First-principles data

Hf (P63/mmc), I2 stacking fault on (0001), under 3% compressive strain along the plane's normal, counting the work against that constant stress / PBEsol on r2SCAN geometries (remark: not checked against measurements) / fault energy per unit area 370 mJ/m²